Computed values

Formula	Symmetry	measured	Functional	Remark	Result
monoclinic Ge3 Ni1	C2/m	-	r2SCAN	-	magnetic moment 0.00 μB/atom
hexagonal strontium telluride (SrTe)	P6_3/mmc	-	r2SCAN	-	ΔE_f -1.98 eV atom⁻¹
Rb13Fe17O32	R3	-	r2SCAN+U	-	mean atomic volume 17.2 Å³/atom
orthorhombic cobalt(II) fluoride (CoF2)	Pbcn	CoF2 (P42/mnm): cohesive energy = 4.37 eV per atom (heats of formation); CoF2 (tetragonal, P42/mnm): density = 4.46 g/cm³	r2SCAN+rVV10	-	D_calc 4.76 g/cm^3; formation energy ΔE_cp relative to the most competing phases 13 meV/atom; cohesive energy (E_coh) 4.48 eV atom⁻¹
Co3Ga	P4/mmm	-	r2SCAN	-	largest atomic magnetic moment 2.15 Bohr magnetons; saturation magnetisation μ_0M_s 1.25 T; modulus of the electron spin polarization P(E_F) 31 %; energy advantage of parallel spin alignment over the best alternative arrangement 95 meV per magnetic atom
monoclinic Cr1 Fe2 Ga1 O6	Cm	-	r2SCAN	-	modulus of rigidity 69 GPa; Young's modulus (Y) 184 GPa
trigonal B16 O3 Ti1 Y10	P-3m1	-	PBEsol	-	ΔE_f -1.14 eV atom⁻¹
MgFe3CuAs4	P-43m	-	r2SCAN	-	ΔE_f -0.03 eV atom⁻¹
NiPd6Sn	P4/mmm	-	PBEsol	-	theoretical energy gap 0.00 eV
hexagonal Co1 Fe3 Ta2	P6_3/mmc	-	r2SCAN	-	spin-spiral stabilization energy relative to the most stable collinear configuration 0.0 meV per magnetic atom; twist rate of the spin spiral 0 ° per nm; departure from collinearity between the closest mutually rotated neighbouring moments in the spiral 0.00 °; relative reduction in the energy cost of a spin twist due to competing magnetic couplings 60 %
hexagonal Ni3 Sc1 Si3 Y2	P-6m2	-	r2SCAN	-	mean atomic volume 16.8 Å³/atom
rhombohedral La2 Mo1 O6	R-3	-	r2SCAN	-	ΔE_f -3.02 eV atom⁻¹
monoclinic Ba1 Hf1 La3 O12 Sc1 Y2	P2_1	-	r2SCAN	-	ΔE_f -3.74 eV atom⁻¹
orthorhombic Au1 Cr1 Mo1 O6 Ti1	Pmn2_1	-	r2SCAN+U	the magnetic order is undecided	largest atomic magnetic moment 2.33 Bohr magnetons; saturation magnetisation μ_0M_s 0.35 T; modulus of the electron spin polarization P(E_F) 3 %; energy advantage of parallel spin alignment over the best alternative arrangement 0.0 meV per magnetic atom
monoclinic Hf3 N5 Y1	C2/m	-	r2SCAN	-	ΔE_f -1.93 eV atom⁻¹
monoclinic C1 Mo2 Nb3	P2_1/m	-	r2SCAN	-	mean atomic volume 15.3 Å³/atom